Calculated properties

α-quartz SiO₂, Ir-for-Si substitution (Ir_Si), charge -3, spin 1, about C1 symmetry, nucleus: Ir with 4 O at 1.91 to 2.18 Å and 1 Si at 2.23 Å, part of the defect and with the most spin
functional: hybrid DFT (HSE06)
remark: transition-metal guests' couplings missed their lab check; the ground state is unsure; much of the isotropic part may be the PAW potential's error; the PAW potential made test molecules' isotropic parts too large; the orbital term is left out, and may be large; the isotropic part lacks core polarization; in a test radical the isotropic part was over 25% off the all-electron value
iridium-193 hyperfine tensor eigenvalue closest to zero: 63.4 MHz
principal value of A(¹⁹³Ir) of intermediate magnitude: 92.9 MHz
largest-magnitude principal value of the ¹⁹³Ir hyperfine tensor: 119 MHz